{"compound": "Gd2CoGe2", "space_group": "C2/m", "method": "PBE+U", "a-axis length [Å]": 10.75, "cell length b [Å]": 4.237, "c-axis lattice parameter [Å]": 10.32, "conventional unit cell angle β [deg]": 119.2}
{"compound": "CuPt-ordered InGaSb2", "system": "-1% [11-20] uniaxial strain", "method": "PET-OMat-S (machine-learned potential)", "remark": "without LO-TO splitting", "maximum zone-center phonon frequency (no LO-TO splitting) [cm^-1]": 194}
{"compound": "hexagonal Sc2Pb intermetallic", "space_group": "P63/mmc", "method": "AM05", "D(E) averaged from about 0.2 eV below to about 0.2 eV above E_F [states/eV per atom]": 1.625}
{"compound": "tetragonal PbZrO3 (PZO)", "space_group": "P4mm", "system": "(100)-plane biaxial strain: +1.2%", "method": "DFT-r2SCAN", "CBM effective mass [m_0]": 0.34}
{"compound": "TiSSe", "system": "2D form, lattice parameters set to MoSSe values", "method": "DFT-HSE06", "remark": "doubtful: this k-mesh is coarse for a metal", "electron affinity (EA) [eV]": 5.49}
{"compound": "HfWO4", "space_group": "I-4m2", "method": "CHGNet 0.3.0 (machine-learned potential)", "remark": "doubtful: it relaxed to a cell whose proportions differ from the given one's by over 8%", "frequency of the lowest Γ-point optical mode (negative values denote imaginary frequencies) [cm^-1]": 86.69}
{"compound": "monoclinic CsNaGe2Br6", "space_group": "Pm", "method": "r²SCAN+D3(BJ)", "CBM effective mass [m_0]": 0.58}
{"compound": "tetragonal CuIn2PS2", "space_group": "I-4m2", "method": "DFT-PBE", "atomic volume [A^3/atom]": 23.4}
{"compound": "cubic lithium copper arsenide Li2CuAs", "space_group": "Fm-3m", "method": "DFT-PBE", "atomic volume [A^3/atom]": 13.8}
{"compound": "HfZrTi2O8", "space_group": "Pm", "method": "SevenNet-0 (machine-learned potential)", "E_f [eV per atom]": -3.20}
{"compound": "BiSbTe3", "system": "sheet", "method": "DFT-PBEsol", "electron affinity (EA) [eV]": 4.39}
{"compound": "cubic NdB6 (neodymium hexaboride)", "space_group": "Pm-3m", "system": "at 2.5 GPa", "method": "DFT-PBEsol", "net magnetic moment μ [μ_B/atom]": 0.49}
{"compound": "HfSiO4", "space_group": "F-43m", "method": "PBE0@PBE", "theoretical min. direct gap [eV]": 7.148}
{"compound": "hexagonal HfC (hafnium monocarbide)", "space_group": "P63mc", "method": "DFT-PBEsol", "atomic volume [A^3/atom]": 14.2}
{"compound": "CoNi2Cu", "space_group": "P2/m", "system": "-2.4% uniaxial strain along [010]", "method": "MACE-MPA-0 (machine-learned potential)", "E_strained − E_unstrained [meV/atom]": 5.632, "axial stress under uniaxial loading (tensile positive) [GPa]": -7.015}
{"compound": "monoclinic lead bismuth telluride Pb2Bi2Te5", "space_group": "Cm", "method": "DFT-PBE", "atomic volume [A^3/atom]": 37.1}
{"compound": "trigonal Al2NP", "space_group": "P3m1", "system": "at 10 GPa", "method": "PBE+D3", "frequency of the lowest Γ-point optical mode (negative values denote imaginary frequencies) [cm^-1]": 141.4}
{"compound": "monoclinic magnesium cadmium zinc oxide Mg2CdZn3O6", "space_group": "Cm", "system": "+1% biaxial strain parallel to (001), zero out-of-plane strain", "method": "DFT-PBEsol", "E_strained − E_unstrained [meV/atom]": 1.474, "mean in-plane stress σ_∥ (positive = tensile) [GPa]": 2.639}
{"compound": "trigonal Cd2ZnS2Se", "space_group": "P3m1", "method": "DFT-PBE", "incompressibility [GPa]": 53}
{"compound": "orthorhombic AlBN2", "space_group": "Pmc21", "system": "+2% [100] uniaxial strain", "method": "DFT-r2SCAN", "E_strained − E_unstrained [meV/atom]": 4.267, "axial stress under uniaxial loading (tensile positive) [GPa]": 8.880}
{"compound": "trigonal VBr2 (vanadium(II) bromide)", "space_group": "P-3m1", "method": "PBE+D3(BJ)", "remark": "not the ground state", "elastic stiffness constant C44 [GPa]": 7.68, "maximum local spin moment [Bohr magnetons]": 2.641, "Poisson's ratio ν_H in the Hill approximation": 0.264}
{"compound": "MgBrI", "space_group": "P3m1", "system": "+0.8% uniaxial strain along [11-20]", "method": "DFT (LDA)", "atomic volume [A^3/atom]": 28.6}
{"compound": "trigonal Ge2S3Se", "space_group": "P3m1", "method": "DFT (LDA)", "remark": "doubtful: it includes the strain energy of another functional's geometry", "E_f [eV per atom]": -0.28}
{"compound": "CuAu-ordered GaAlN2", "space_group": "P-4m2", "method": "PET-OMAD-S (machine-learned potential)", "atomic volume [A^3/atom]": 10.9}